When CuAl2Se4 [P-42m] is calculated with DFT (LDA), the N(E) within ~0.4 eV of E_F is 0.466 states/eV per atom. We ran DFT (PBEsol) on the Li_{Ni} defect (site 3 of 3) in FeNi6 [I4/mmm] (with 3.33% lithium) and found that its N(E) within ~0.4 eV of E_F is 1.290 states/eV per atom, its spin polarization near E_F is -52.86 %, its net μ_spin per cell is 29.89 μ_B and its largest single-site spin moment (m_max) is 2.563 μ_B. When Y2Pt5Si2 [P4/mmm] is calculated with r2SCAN+SOC, the N(E) within ~0.4 eV of E_F is 0.372 states/eV per atom. When the neutral O_{i} defect in TaNb2Rh3 [P4/mmm] (24-atom supercell) is calculated with HSE12, the N(E) within ~0.4 eV of E_F is 0.526 states/eV per atom. We ran WC on HfMoZr4N6 [Pm] (remark: doubtful: the average over energy may be far from the value at the Fermi level itself, and can even change the other way) and found that its N(E) within ~0.4 eV of E_F is 0.332 states/eV per atom. When Ge substituting for Al in Mg6GaAl [P4/mmm] (1 in 4) is calculated with DFT (PBEsol), the N(E) within ~0.4 eV of E_F is 0.400 states/eV per atom. When TaNbCo [Fmmm] is calculated with hybrid DFT (HSE06), the N(E) within ~0.4 eV of E_F is 0.597 states/eV per atom. We ran DFT (PBEsol) on the neutral V_{Mn} defect (site 1 of 2) in Mn3PtN [P-4m2] (40-atom supercell) and found that its N(E) within ~0.4 eV of E_F is 0.746 states/eV per atom, its spin polarization near E_F is 1.04 %, its net μ_spin per cell is 3.973 μ_B and its largest single-site spin moment (m_max) is 2.693 μ_B. We ran DFT (PBEsol) on the O_{N} defect (next to 4 V and 2 W) in V2W2CN3 [Fmm2] (sublattice concentration 1/9) and found that its N(E) within ~0.4 eV of E_F is 0.388 states/eV per atom. When Sc6ZnAl5 [Cmmm] is calculated with hybrid DFT (HSE06), the N(E) within ~0.4 eV of E_F is 0.347 states/eV per atom. When ZrNb3C3 [R3m] is calculated with DFT (PBEsol), the N(E) within ~0.4 eV of E_F is 0.541 states/eV per atom. We ran vdW-DF-cx on Ni6HfGe4 [P-6m2] and found that its N(E) within ~0.4 eV of E_F is 0.506 states/eV per atom. We ran MS-PBEl on MAX-phase Zr2InN and found that its N(E) within ~0.4 eV of E_F is 0.388 states/eV per atom. We ran hybrid DFT (HSE06) on the neutral Ti_{La} defect in LaTi2Rh2 [I4/mmm] (25-atom supercell) (remark: doubtful: a missing or small moment may come from starting with too little spin, or none) and found that its N(E) within ~0.4 eV of E_F is 0.772 states/eV per atom. We ran DFT (r2SCAN) on Pd substituting for Zr in Zr3O [P6322] (1 in 18) and found that its N(E) within ~0.4 eV of E_F is 0.631 states/eV per atom. When W3MoSi8 [Cmmm] is calculated with DFT (LDA), the N(E) within ~0.4 eV of E_F is 0.132 states/eV per atom.